At the r²SCAN level, tetragonal ScZrAu$_{4}$ in #123 shows a ⟨V$_{Bader}$⟩(Sc) of 10.3 Å³, a ⟨V$_{Bader}$⟩(Zr) of 13.1 Å³ and a ⟨V$_{Bader}$⟩(Au) of 21.9 Å³.

According to r²SCAN, Y2Pt8P in Amm2 has a ⟨V$_{Bader}$⟩(Y) of 14.8 Å³, a ⟨V$_{Bader}$⟩(Pt) of 19.3 Å³ and a ⟨V$_{Bader}$⟩(P) of 12.7 Å³.